DFT results

We ran ωB97M-V/SMD//B3LYP-D4 on the fourth transition state in the aqueous cleavage of the Si-N bond of Si(NH2)3-NHSi(OH)3 (a cluster model of silicon nitride) by H3PO4 (3 further explicit waters, etchant at 1 mol/L, associative path; at this point: Si-N breaks) and found that its Si-N Wiberg bond order (bond to the leaving group) is 0.14, its intrinsic atomic orbital charge on the central Si is 1.80 e and its intrinsic atomic orbital charge on the leaving N is -1.02 e.

When the first intermediate (IM1) in the aqueous reaction of the OH⁻ ion with Si(OH)₃-NH₂ (silicon nitride cluster model, Si-N cleavage) (3 further explicit waters, etchant at 1 mol/L, associative path; at this point: adduct) is calculated with ωB97M-V/SMD//B3LYP-D4, the Si-N Wiberg bond order (bond to the leaving group) is 0.71, the intrinsic atomic orbital charge on the central Si is 1.82 e and the intrinsic atomic orbital charge on the leaving N is -1.01 e.

When the first transition state in the aqueous cleavage of the Si-N bond of Si(NH2)(OH)2-N(SiH3)2 (a cluster model of silicon nitride) by water (helped by H3PO4) (3 further explicit waters, etchant at 1 mol/L, associative path; at this point: Si-O forms) is calculated with ωB97M-V/SMD//B3LYP-D4, the Si-N Wiberg bond order (bond to the leaving group) is 0.76, the intrinsic atomic orbital charge on the central Si is 1.84 e, the intrinsic atomic orbital charge on the leaving N is -1.34 e and the Si-O Wiberg bond order (forming bond) is 0.17.

We ran ωB97M-V/SMD//B3LYP-D4 on the intermediate in the aqueous cleavage of the Si-N bond of Si(OH)3-NHSiF3 (a cluster model of silicon nitride) by acid hydrolysis with H3O⁺ (3 further explicit waters, etchant at 1 mol/L, associative path; at this point: adduct) and found that its Si-N Wiberg bond order (bond to the leaving group) is 0.37, its intrinsic atomic orbital charge on the central Si is 1.88 e and its intrinsic atomic orbital charge on the leaving N is -0.98 e.

We ran ωB97M-V/SMD//B3LYP-D4 on the first intermediate in the aqueous cleavage of the Si-N bond of Si(NH2)2(OH)-NHSiH3 (a cluster model of silicon nitride) by HCl (3 further explicit waters, etchant at 1 mol/L, its parts already together, associative path; at this point: adduct) and found that its Si-N Wiberg bond order (bond to the leaving group) is 0.77, its intrinsic atomic orbital charge on the central Si is 1.79 e and its intrinsic atomic orbital charge on the leaving N is -1.19 e.

We ran ωB97M-V/SMD//B3LYP-D4 on the third transition state in the aqueous cleavage of the Si-N bond of Si(NH2)3-NHSiF3 (a cluster model of silicon nitride) by HF2⁻ (3 further explicit waters, etchant at 1 mol/L, associative path; at this point: Si-N breaks and H transfer) and found that its Si-N Wiberg bond order (bond to the leaving group) is 0.39, its intrinsic atomic orbital charge on the central Si is 1.76 e and its intrinsic atomic orbital charge on the leaving N is -1.11 e.

When intermediate 2 of the aqueous Si(NHSiH₃)₃-NH₂ + NH₂O⁻ reaction (silicon nitride cluster model, Si–N cleavage) (3 further explicit waters, etchant at 1 mol/L, associative path; at this point: adduct) is calculated with ωB97M-V/SMD//B3LYP-D4, the Si-N Wiberg bond order (bond to the leaving group) is 0.38, the intrinsic atomic orbital charge on the central Si is 1.72 e, the intrinsic atomic orbital charge on the leaving N is -0.77 e and the Si-O Wiberg bond order (new bond) is 0.68.

We ran ωB97M-V/SMD//B3LYP-D4 on the intermediate in the aqueous cleavage of the Si-N bond of Si(OH)3-N(SiH3)2 (a cluster model of silicon nitride) by H3PO4 with H3O⁺ (3 further explicit waters, etchant at 1 mol/L, its parts already together, associative path; at this point: adduct) and found that its Si-N Wiberg bond order (bond to the leaving group) is 0.40, its intrinsic atomic orbital charge on the central Si is 1.84 e and its intrinsic atomic orbital charge on the leaving N is -1.10 e.

We ran ωB97M-V/SMD//B3LYP-D4 on the second intermediate in the aqueous cleavage of the Si-N bond of SiH2(NH2)-NHSiH3 (a cluster model of hydrogen-rich nitride or polysilazane) by H3PO4 (3 further explicit waters, etchant at 1 mol/L, associative path; at this point: adduct) and found that its Si-N Wiberg bond order (bond to the leaving group) is 0.43, its intrinsic atomic orbital charge on the central Si is 1.27 e, its intrinsic atomic orbital charge on the leaving N is -0.94 e and its Si-O Wiberg bond order (new bond) is 0.67.

When the third transition state in the aqueous cleavage of the Si-N bond of Si(NHSiH3)2(NH2)-NH2 (a cluster model of silicon nitride) by acid hydrolysis with H3O⁺ (3 further explicit waters, etchant at 1 mol/L, associative path; at this point: 2 H transfers) is calculated with ωB97M-V/SMD//B3LYP-D4, the Si-N Wiberg bond order (bond to the leaving group) is 0.70, the intrinsic atomic orbital charge on the central Si is 1.72 e and the intrinsic atomic orbital charge on the leaving N is -0.98 e.

We ran ωB97M-V/SMD//B3LYP-D4 on the second transition state in the aqueous cleavage of the Si-N bond of Si(NH2)2-NH in the ring Si(NH2)2NH(SiH2NH)2 (a cluster model of silicon nitride) by OH⁻ (3 further explicit waters, etchant at 1 mol/L, associative path; at this point: H transfer) and found that its Si-N Wiberg bond order (bond to the leaving group) is 0.73, its intrinsic atomic orbital charge on the central Si is 1.70 e and its intrinsic atomic orbital charge on the leaving N is -1.18 e.

When the second transition state (TS2) for breaking the Si-N bond of the Si3N4 model cluster SiH(OH)₂-NHSiH₃ with HF in water (3 further explicit waters, etchant at 1 mol/L, associative path; at this point: Si-N breaks) is calculated with ωB97M-V/SMD//B3LYP-D4, the Si-N Wiberg bond order (bond to the leaving group) is 0.19, the intrinsic atomic orbital charge on the central Si is 1.69 e and the intrinsic atomic orbital charge on the leaving N is -0.98 e.

We ran ωB97M-V/SMD//B3LYP-D4 on the second transition state (TS2) for breaking the Si-N bond of the Si3N4 model cluster Si(NHSiH₃)₂(NH₂)-NH₂ with H₃PO₄ in water (3 further explicit waters, etchant at 1 mol/L, associative path; at this point: Si-N breaks) and found that its Si-N Wiberg bond order (bond to the leaving group) is 0.12, its intrinsic atomic orbital charge on the central Si is 1.80 e and its intrinsic atomic orbital charge on the leaving N is -0.86 e.

We ran ωB97M-V/SMD//B3LYP-D4 on the first transition state in the aqueous cleavage of the Si-N bond of Si(NH2)(OH)2-NHSiH3 (a cluster model of silicon nitride) by acid hydrolysis with H3O⁺ (3 further explicit waters, etchant at 1 mol/L, associative path; at this point: Si-O forms) and found that its Si-N Wiberg bond order (bond to the leaving group) is 0.82, its intrinsic atomic orbital charge on the central Si is 1.87 e, its intrinsic atomic orbital charge on the leaving N is -1.20 e and its Si-O Wiberg bond order (forming bond) is 0.09.

When the seventh intermediate in the aqueous cleavage of the Si-N bond of Si(NH2)2F-NHSiH3 (a cluster model of silicon nitride) by water (helped by H2PO4⁻) (3 further explicit waters, etchant at 1 mol/L, associative path; at this point: adduct) is calculated with ωB97M-V/SMD//B3LYP-D4, the Si-N Wiberg bond order (bond to the leaving group) is 0.46, the intrinsic atomic orbital charge on the central Si is 1.81 e and the intrinsic atomic orbital charge on the leaving N is -0.94 e.

We ran ωB97M-V/SMD//B3LYP-D4 on the second transition state in the aqueous cleavage of the Si-N bond of Si(NH2)3-N(SiH3)2 (a cluster model of silicon nitride) by HF with H3PO4 (3 further explicit waters, etchant at 1 mol/L, its parts already together, associative path; at this point: H transfer) and found that its Si-N Wiberg bond order (bond to the leaving group) is 0.74, its intrinsic atomic orbital charge on the central Si is 1.77 e and its intrinsic atomic orbital charge on the leaving N is -1.32 e.

We ran ωB97M-V/SMD//B3LYP-D4 on the fourth transition state in the aqueous cleavage of the Si-N bond of SiH(NH2)2-NHSiH3 (a cluster model of hydrogen-rich nitride or polysilazane) by HF with H3O⁺ (3 further explicit waters, etchant at 1 mol/L, its parts already together, associative path; at this point: Si-N breaks) and found that its Si-N Wiberg bond order (bond to the leaving group) is 0.13, its intrinsic atomic orbital charge on the central Si is 1.61 e and its intrinsic atomic orbital charge on the leaving N is -1.00 e.

When the first transition state in the aqueous cleavage of the Si-N bond of SiF3-NH2 (a cluster model of silicon nitride) by HF (3 further explicit waters, etchant at 1 mol/L, associative path; at this point: Si-F forms and 2 H transfers) is calculated with ωB97M-V/SMD//B3LYP-D4, the Si-N Wiberg bond order (bond to the leaving group) is 0.84, the intrinsic atomic orbital charge on the central Si is 2.05 e, the intrinsic atomic orbital charge on the leaving N is -1.04 e and the Si-F Wiberg bond order (forming bond) is 0.15.

We ran ωB97M-V/SMD//B3LYP-D4 on Si(OH)₃-NHSiF₃ in water (before any attack on the bond shown by the dash) and found that its Si-N Wiberg bond order (bond to the leaving group) is 0.71, its intrinsic atomic orbital charge on the central Si is 1.94 e, its intrinsic atomic orbital charge on the leaving N is -1.24 e, its HOMO energy is -10.990 eV and its LUMO energy (may be a diffuse state) is 0.519 eV.

We ran ωB97M-V/SMD//B3LYP-D4 on the first intermediate in the aqueous cleavage of the Si-N bond of Si(NH2)2(OH)-NHSiH3 (a cluster model of silicon nitride) by NH2OH (by its O) (3 further explicit waters, etchant at 1 mol/L, associative path; at this point: adduct) and found that its Si-N Wiberg bond order (bond to the leaving group) is 0.74, its intrinsic atomic orbital charge on the central Si is 1.72 e and its intrinsic atomic orbital charge on the leaving N is -1.18 e.

We ran ωB97M-V/SMD//B3LYP-D4 on the transition state of the first step of aqueous silicon–nitrogen bond cleavage by OH⁻ in the silicon nitride model compound Si(NH₂)₂F–NHSiH₃ (4 further explicit waters, etchant at 1 mol/L, associative path; at this point: Si-O forms) and found that its Si-N Wiberg bond order (bond to the leaving group) is 0.79, its intrinsic atomic orbital charge on the central Si is 1.84 e, its intrinsic atomic orbital charge on the leaving N is -1.20 e and its Si-O Wiberg bond order (forming bond) is 0.08.

We ran ωB97M-V/SMD//B3LYP-D4 on the first transition state in the aqueous cleavage of the Si-N bond of Si(NHSiH3)2(OH)-NHSiH3 (a cluster model of silicon nitride) by HF with H3PO4 (3 further explicit waters, etchant at 1 mol/L, its parts already together, associative path; at this point: Si-O forms) and found that its Si-N Wiberg bond order (bond to the leaving group) is 0.81, its intrinsic atomic orbital charge on the central Si is 1.76 e, its intrinsic atomic orbital charge on the leaving N is -1.17 e and its Si-O Wiberg bond order (forming bond) is 0.20.

When the third transition state in the aqueous cleavage of the Si-N bond of Si(NH2)3-NHSiF3 (a cluster model of silicon nitride) by HF (3 further explicit waters, etchant at 1 mol/L, associative path; at this point: Si-O forms and H transfer) is calculated with ωB97M-V/SMD//B3LYP-D4, the Si-N Wiberg bond order (bond to the leaving group) is 0.66, the intrinsic atomic orbital charge on the central Si is 1.78 e, the intrinsic atomic orbital charge on the leaving N is -1.20 e and the Si-O Wiberg bond order (forming bond) is 0.11.

When the second intermediate in the aqueous cleavage of the Si-N bond of Si(OH)2-NH in the ring Si(OH)2NH(SiH2NH) (a cluster model of silicon nitride) by acid hydrolysis with H3O⁺ (3 further explicit waters, etchant at 1 mol/L, associative path; at this point: adduct) is calculated with ωB97M-V/SMD//B3LYP-D4, the Si-N Wiberg bond order (bond to the leaving group) is 0.38, the intrinsic atomic orbital charge on the central Si is 1.82 e and the intrinsic atomic orbital charge on the leaving N is -0.96 e.